Crystal & Space group & Theory & Result \\
\hline
V2Mo2Al3 & R-3m & r²SCAN & shortest V–Mo distance 2.56 Å; shortest V–Al distance 2.63 Å \\
orthorhombic NiPd$_{14}$Te & Amm2 & r²SCAN & shortest Ni–Pd distance 2.71 Å; shortest Pd–Te distance 2.71 Å; Pd–Pd nearest-neighbor distance 2.73 Å \\
orthorhombic Y$_2$Ag$_3$Zn & Pmm2 & r²SCAN & shortest Ag–Zn distance 2.62 Å; Ag–Ag nearest-neighbor distance 2.74 Å; shortest Y–Ag distance 3.12 Å; shortest Y–Zn distance 3.16 Å \\
C7H6BrN3O & P-1 & r²SCAN+rVV10 & shortest H–N distance 1.03 Å; shortest C–H distance 1.08 Å; shortest C–O distance 1.24 Å; shortest C–N distance 1.31 Å; C–C nearest-neighbor distance 1.38 Å; shortest C–Br distance 1.90 Å \\